Calculated properties

Li2CoGeS4 (space group Pc), Fe substituting for Co, 1 in 4
functional: PBEsol
calculated gap between the highest occupied and lowest unoccupied levels: 0.061 eV

CoTeS, ultrathin sheet
functional: HSE06
calculated gap between the highest occupied and lowest unoccupied levels: 0.000 eV

L12 Pd3Sn (space group Pm-3m), Mn substituting for Sn, 1 in 8
functional: r2SCAN+rVV10
remark: doubtful: the moment doesn't fit the electron count, so bands are partly filled on this k-mesh
calculated gap between the highest occupied and lowest unoccupied levels: 0.000 eV

AgCd2InSe4 (space group I-42m, tetragonal), Hg at the Ag position (HgAg), substituted fraction x = 1/4
functional: LDA
calculated gap between the highest occupied and lowest unoccupied levels: 0.000 eV

ordered Rb0.2Na0.8I (space group C2/m, monoclinic), neutral I-on-Na antisite defect (INa) (site 1 of 2), 30 atoms/cell
functional: PBE0
calculated gap between the highest occupied and lowest unoccupied levels: 3.070 eV

TiSn4S5Se5 (space group P3m1, trigonal), Br at the Se position (BrSe) (site 3 of 5), substituted fraction x = 1/15
functional: rVV10
calculated gap between the highest occupied and lowest unoccupied levels: 0.000 eV

PbSnSe2 (space group P4/nmm, tetragonal), Cl at the Se position (ClSe) (next to 1 Pb and 5 Sn), 12.5% Cl-doped
functional: HSE06
calculated gap between the highest occupied and lowest unoccupied levels: 0.000 eV

In3Ga4P4As3 (space group R3m), neutral In vacancy (next to 3 As and 1 P), 42-atom cell
functional: GAM
calculated gap between the highest occupied and lowest unoccupied levels: 0.000 eV

Nb2CuAl3 (space group R-3m, rhombohedral), Si at the Al position (SiAl), substituted fraction x = 1/12
functional: r2SCAN+SOC
calculated gap between the highest occupied and lowest unoccupied levels: 0.000 eV

ordered In0.5Ga0.5As0.5Sb0.5 (space group Pmm2, orthorhombic), neutral As vacancy defect (VAs) (site 1 of 3), 24 atoms/cell
functional: HSE06
calculated gap between the highest occupied and lowest unoccupied levels: 0.000 eV

ordered GaTe0.25Se0.75 (space group Pmn21, orthorhombic), Ge at the Ga position (GeGa) (site 3 of 4), substituted fraction x = 1/16
functional: HSE06+D3(BJ)
calculated gap between the highest occupied and lowest unoccupied levels: 0.000 eV

ordered CdS0.25Se0.25Te0.5 (space group I-42m, tetragonal), As at the Se position (AsSe), substituted fraction x = 1/4
functional: B1WC
remark: doubtful: the step to a band edge, which was taken from another method's bands, may not hold here
calculated gap between the highest occupied and lowest unoccupied levels: 0.000 eV

Zn2VO4 (space group Imma, orthorhombic), Au at the Zn position (Au_Zn) (4-fold site), substituted fraction x = 1/8
functional: N12
calculated gap between the highest occupied and lowest unoccupied levels: 0.000 eV

PbSn3Te4 (space group Cmmm, orthorhombic), Sb at the Te position (SbTe) (next to 2 Pb and 4 Sn), substituted fraction x = 1/16
functional: rev-vdW-DF2
calculated gap between the highest occupied and lowest unoccupied levels: 0.000 eV

FrCuCl3 (space group C2/c, monoclinic)
functional: CAM-B3LYP
calculated gap between the highest occupied and lowest unoccupied levels: 5.733 eV
maximum spin magnetic moment on a single atom: 0.666 μB

ordered In0.75Ga0.25Te0.5Se0.5 (space group P3m1, trigonal), Bi at the Se position (BiSe) (site 4 of 4), substituted fraction x = 1/12
functional: SOGGA
calculated gap between the highest occupied and lowest unoccupied levels: 0.000 eV

gamma-gallium(II) selenide, Re at the Ga position (ReGa) (site 2 of 2), 25% Re-doped
functional: HSE06
remark: doubtful: the k-points may have missed a band edge, or a crossing of bands
calculated gap between the highest occupied and lowest unoccupied levels: 0.049 eV

In3P2As (space group Pm, monoclinic), Sb at the P position (SbP) (site 3 of 4), 25% Sb-doped
functional: r2SCAN
calculated gap between the highest occupied and lowest unoccupied levels: 0.000 eV

24R-silicon carbide (space group R3m, rhombohedral), Zn at the Si position (ZnSi) (site 1 of 8), 12.5% Zn-doped
functional: mTASK
calculated gap between the highest occupied and lowest unoccupied levels: 0.000 eV

Sr6SeTe5 (space group C2/m), Bi substituting for Te (site 1 of 3), 1 in 15
functional: HSE06+SOC
calculated gap between the highest occupied and lowest unoccupied levels: 0.801 eV

pyrite-type zinc peroxide, Re at the Zn position (ReZn), substituted fraction x = 1/8
functional: HSE06
calculated gap between the highest occupied and lowest unoccupied levels: 0.000 eV
net spin magnetic moment per cell: 7 μB
maximum spin magnetic moment on a single atom: 0.739 μB

Y2S3 (space group Pnma), As substituting for S (5-fold site), 4.17% As
functional: LDA
calculated gap between the highest occupied and lowest unoccupied levels: 0.159 eV

BaAg2SiSe2Te2 (space group Fmm2, orthorhombic), Br at the Se position (BrSe), substituted fraction x = 1/8
functional: PBEsol
calculated gap between the highest occupied and lowest unoccupied levels: 0.000 eV

YCuW2O8 (space group P2/c), Ti substituting for Y, 1 in 4
functional: PBEsol
calculated gap between the highest occupied and lowest unoccupied levels: 0.000 eV

ordered W0.2Mo0.8S1.6Se0.4 (space group Cm, monoclinic), Fe at the Mo position (FeMo) (site 3 of 4), substituted fraction x = 1/12
functional: rVV10
remark: doubtful: it relaxed to a cell whose proportions differ from the given one's by over 8%
calculated gap between the highest occupied and lowest unoccupied levels: 0.000 eV

CuAsTe3 (space group P21)
functional: optB88-vdW
calculated gap between the highest occupied and lowest unoccupied levels: 0.084 eV

HfI4 (hafnium(IV) iodide) (space group P-1, triclinic), neutral Hf vacancy defect (VHf), 30 atoms/cell
functional: PBEsol
calculated gap between the highest occupied and lowest unoccupied levels: 0.511 eV

epsilon-FeSi (space group P213), Os substituting for Fe, 1 in 16
functional: HLE17
calculated gap between the highest occupied and lowest unoccupied levels: 0.168 eV

Cd2Hg3Zn2Te7 (space group Cm, monoclinic)
functional: AM05
calculated gap between the highest occupied and lowest unoccupied levels: 0.048 eV

Ga2BAs3 (space group I-4m2, tetragonal), neutral Ga vacancy defect (VGa), 54 atoms/cell
functional: HSE06
remark: doubtful: a missing or small moment may come from starting with too little spin, or none
calculated gap between the highest occupied and lowest unoccupied levels: 0.000 eV

Mg2TiO4 (space group P4122), Sb substituting for Mg (4-fold site), 1 in 8
functional: DD-PBE0
calculated gap between the highest occupied and lowest unoccupied levels: 2.313 eV
net spin magnetic moment per cell: 1 μB
maximum spin magnetic moment on a single atom: 0.441 μB

Cd3Hg5Se8 (space group Pm), Bi substituting for Cd (site 1 of 3), 1 in 6
functional: r2SCAN+D4
calculated gap between the highest occupied and lowest unoccupied levels: 0.000 eV